Simulation summary

According to PET-OMat-S (machine-learned potential), a neutral Sb-on-In antisite in InAl3P2Sb2 (space group P3m1) (32-atom cell, from the pure elements) has a formation energy of 1.7 eV.